DFT results

Compound  System  Method  Remark  Result
bare a-InGaZnO$_4$  surface In atom (bonded to 4 O, and to Cl of the adsorbate; 1.1 Å below the adsorbate-free surface's top heavy atom) beside intact adsorbed AlCl3, adsorbed at an areal density of 0.86/nm²  HSE06 ΔSCF on r2SCAN+rVV10 geometries  its lab check passed, but had no case like this; one small patch, and a learned potential made the glass; its calibration, in a metal, may not carry over  core-level In 3d5/2 binding energy (from the vacuum level of the adsorbate-free surface, calibrated to one measured line) 450.61 eV
pristine Al(111)  In atom (in C2H6In; bonded to 2 C, and to 2 Al of the surface) of reacted InMe3 (split into C2H6In (on Al) and CH3 (on Al)), adsorbed at an areal density of 0.91/nm²  PBEsol ΔSCF on r2SCAN+rVV10 geometries  its lab check passed, but had no case like this; its calibration, in a metal, may not carry over; other products may be lower  core-level In 3d5/2 binding energy (from the Fermi level, calibrated to one measured line) 443.83 eV
β-Si$_3$N$_4$(0001) termination carrying 6.0 NH$_2$ + 6.0 NH per nm²  In atom (in C2H6In; bonded to 2 C, and to 2 N of the surface) of the adsorbed product of the step N-H* + InMe3 → N-InMe2* + CH4, adsorbed at an areal density of 0.67/nm²  HSE06 ΔSCF on r2SCAN+rVV10 geometries  its lab check passed, but had no case like this; its calibration, in a metal, may not carry over; the product may have lower forms  core-level In 3d5/2 binding energy (from the vacuum level of the adsorbate-free surface, calibrated to one measured line) 447.73 eV
gaseous (bis(trimethylsilyl)amido)diethylindium (InEt2(hmds))  In atom (bonded to N and 2 C), free molecule  HSE06 ΔSCF on r2SCAN+rVV10 geometries  its lab check passed, but lacked some of these elements; its calibration, in a metal, may not carry over  core-level In 3d5/2 binding energy (from the vacuum level, calibrated to one measured line) 450.27 eV
bare, unpassivated (110) InP  surface In atom (bonded to 3 P, and to Cl of the adsorbate; 0.2 Å below the adsorbate-free surface's top heavy atom) beside reacted Cl2 (split into Cl (on In) and Cl (on P)), adsorbed at an areal density of 0.68/nm²  r2SCAN ΔSCF on r2SCAN+rVV10 geometries  its lab check passed, but had no case like this; its calibration, in a metal, may not carry over; other products may be lower  core-level In 3d5/2 binding energy (from the vacuum level of the adsorbate-free surface, calibrated to one measured line) 449.21 eV
gaseous chlorodimethylindium (InMe2Cl)  In atom (bonded to 2 C and Cl), free molecule  r2SCAN ΔSCF on r2SCAN+rVV10 geometries  its lab check passed, but lacked some of these elements; its calibration, in a metal, may not carry over  core-level In 3d5/2 binding energy (from the vacuum level, calibrated to one measured line) 451.48 eV
bare, unpassivated (110) In$_{0.5}$Ga$_{0.5}$As  -  PBEsol ΔSCF on r2SCAN+rVV10 geometries  its lab check passed, but had no case like this; the alloy is an ordered stand-in; its calibration, in a metal, may not carry over  core-level In 3d5/2 binding energy (interior line, about 4 Å deep, from the vacuum level, calibrated to one measured line) 448.91 eV; core-level Ga 2p3/2 binding energy (interior line, about 4 Å deep, from the vacuum level, calibrated to one measured line) 1121.62 eV; core-level As 3d5/2 binding energy (interior line, about 4 Å deep, from the vacuum level, calibrated to one measured line) 45.56 eV
pristine Ir(111)  In atom (in CH3In; bonded to C, and to 3 Ir of the surface) of reacted InMe3 (split into CH3In (on Ir) and 2 × CH3 (on Ir)), adsorbed at an areal density of 0.98/nm²  r2SCAN ΔSCF on r2SCAN+rVV10 geometries  its lab check passed, but had no case like this; its calibration, in a metal, may not carry over; other products may be lower  core-level In 3d5/2 binding energy (from the Fermi level, calibrated to one measured line) 443.78 eV
hydroxylated α-Al2O3(0001), with 15.3 bridging OH per nm²  In atom (bonded to 3 C, and to O of the surface) of intact adsorbed InMe3, coverage 0.73 per nm²  HSE06 ΔSCF on r2SCAN+rVV10 geometries  its lab check passed, but had no case like this; its calibration, in a metal, may not carry over  core-level In 3d5/2 binding energy (from the vacuum level of the adsorbate-free surface, calibrated to one measured line) 448.45 eV
hydroxylated (111)-oriented slab of bixbyite In$_2$O$_3$ with 3.4 bridged OH groups per nm²  surface In atom (bonded to 5 O; 1.3 Å below the surface's top heavy atom; one of 3 alike)  PBEsol ΔSCF on r2SCAN+rVV10 geometries  its calibration, in a metal, may not carry over  core-level In 3d5/2 binding energy (from the vacuum level, calibrated to one measured line) 448.39 eV
NiSi(010) (clean surface, Pnma indexing, b = shortest axis)  In atom (in CH3In; bonded to C, and to 2 Ni and 2 Si of the surface) of reacted InMe3 (split into CH3In (on Ni and Si) and 2 × CH3 (on Si)), adsorbed at an areal density of 0.89/nm²  r2SCAN ΔSCF on r2SCAN+rVV10 geometries  its lab check passed, but had no case like this; the thin slab distorts; the surface is metastable, as it has a lower form; its calibration, in a metal, may not carry over; other products may be lower  core-level In 3d5/2 binding energy (from the Fermi level, calibrated to one measured line) 443.83 eV
hydroxylated α-cristobalite SiO$_2$(101) (single silanols, 4.9 OH/nm²)  In atom (bonded to 3 Cl, and to O of the surface) of intact adsorbed InCl3, adsorbed at an areal density of 0.61/nm²  PBEsol ΔSCF on r2SCAN+rVV10 geometries  its lab check passed, but had no case like this; its calibration, in a metal, may not carry over  core-level In 3d5/2 binding energy (from the vacuum level of the adsorbate-free surface, calibrated to one measured line) 451.69 eV